Computed values

formula & case & functional & Sb-O distance [Å] & Sb-Cl distance [Å] & Cl-Sb-O angle [degrees] \\
\hline
gaseous SbOCl & name: chlorooxoantimony & ωB97X-D3(BJ) & 1.784 & 2.342 & 104 \\